First-principles data

Crystal; Symmetry; System; Method; Remark; Result
otherwise H-terminated Si(001)-(2×1); -; "reaction SiHCl* → Si* + HCl(g) (elimination from an adsorbed fragment; the group's Cl leaves with one of its own H atoms) bridging neighbouring atoms of two dimers in one row (Si and Si), in-plane supercell area 2.36 nm²"; rev-vdW-DF2//r²SCAN+rVV10; "not checked against measurements; the reference surface relaxed to a lower form"; "overall reaction energy, products separated 2.07 eV; ΔE_rxn (adsorbed products, before desorption) 1.87 eV; product desorption energy 0.20 eV"
gaseous CoS2; -; name: cobalt disulfide; ωB97M-V//ωB97X-D3(BJ); a ground state's spin is unsure; "S 3p contribution to the hole orbital after ionisation without geometry relaxation 97 %; rms radius of the orbital vacated by ionization without geometry relaxation 2.4 Å"
gas-phase abstraction reaction of NbI5 with SiH3 to give NbI4 and SiH3I; -; -; ωB97X-D3(BJ); -; "distance between the Nb and I atoms of the reacting bond in the first reactant 2.60 Å; Mayer bond index for the Nb-I bond that reacts in the first reactant 1.27; atomic charge of Nb in the first reactant from Hirshfeld population analysis 0.46 e"
chlorine interstitial (Cl_i) in a-In-Ga-Zn-O with In:Ga:Zn = 1:4:1; -; relative to ½Cl2 with EF at the conduction band minimum, for a site whose q = -1 configuration is chloride, Cl bridging Ga at 2.32 Å and In at 2.61 Å; DFT-HSE06; "a learned potential made the glass; not checked against measurements; one site in one model; includes a lasting rearrangement of the glass"; E^f (q = -1) -1.70 eV
Cu; No. 225; B_i-C_i defect pair, 108-atom host supercell, solutes separated by 4.35 Å, no host atom adjacent to both, 6 copper atoms around B and 6 around C; DFT-r2SCAN; -; "relaxation volume change ΔV_rel on pairing -0.1 Å3; maximum displacement d_max of the host atoms 0.18 Å; Bader charge on B -0.25 e; shortest boron-copper distance 1.94 Å; Bader charge on C -0.93 e; shortest carbon-copper distance 1.91 Å"
an isolated pair of neutral Rh and Ta atoms; -; lowest electronic state found, spin-unrestricted; scalar-relativistic r²SCAN; -; "mean-square total spin ⟨S²⟩ at a distance of 0.8 Å 2.55; mean-square total spin ⟨S²⟩ at a distance of 0.9 Å 2.02; mean-square total spin ⟨S²⟩ at a distance of 1 Å 2.13; mean-square total spin ⟨S²⟩ at a distance of 1.1 Å 2.20; mean-square total spin ⟨S²⟩ at a distance of 1.2 Å 1.06; mean-square total spin ⟨S²⟩ at a distance of 1.3 Å 2.01"
HCOOH on Mo(111); -; -; detailed balance with unit sticking on rev-vdW-DF2; this method missed its lab check on binding energies; "log10(kd/s⁻¹) for desorption at 200 °C -1.0; log10(kd/s⁻¹) for desorption at 300 °C 2.1; log10(kd/s⁻¹) for desorption at 400 °C 4.3"
hydroxylated alpha-Al2O3 (0001) carrying 15.3 × 10¹⁴ bridging OH/cm²; -; "band of the antisymmetric C-H stretch of CH3 bonded to N (the higher in wavenumber of 2 such; 2 modes per cell) at the reacting site after the step O-H* + SiMe2(NMe2)2 → O-SiMe2(NMe2)* + HNMe2, 1.4 nm² per periodic cell"; r²SCAN+rVV10; the product may have lower forms; "avg. bond length (stretching bonds) 1.091 Å; bond-projected interatomic force constant in Cartesian coordinates 30.1 eV/Å²"
CH3O adsorbed on Rh(211); -; -; r²SCAN+rVV10//rev-vdW-DF2; "the same calculation in rev-vdW-DF2 missed its lab check; the slab's lower magnetic state isn't used"; energy of formation from CH4(g), H2O(g) and H2(g) 0.38 eV
TiN(111) covered by a complete O layer continuing the N sublattice, with H on one third of the O atoms; -; bis(dimethylamino)dimethylsilane adsorbed, in-plane cell area 0.93 nm²; r²SCAN+rVV10; not checked against measurements; molecular adsorption energy, E(surface + molecule) − E(surface) − E(molecule) -1.20 eV
β-Si3N4(0001) with 6.0 NH2 and 6.0 NH per nm²; -; "C atom (bonded to H, 2 C and Mg; one of 7 alike) of intact adsorbed MgCp2, coverage 0.67 per nm²"; HSE06 ΔSCF on r²SCAN+rVV10 geometries; "not checked against measurements; partly dissociated, with a bond stretched by over 18%"; ΔBE(C 1s) vs. C bonded to H, 2 C and Mg in MgCp2(g) -1.99 eV
gas-phase dissociative ionization e⁻ + TiCpBr → TiBr + Cp⁺ + 2 e⁻; -; -; ωB97M-V//ωB97X-D3(BJ); "not checked against measurements; unsure, as CCSD(T) disagrees"; 0 K thermochemical threshold energy 12.94 eV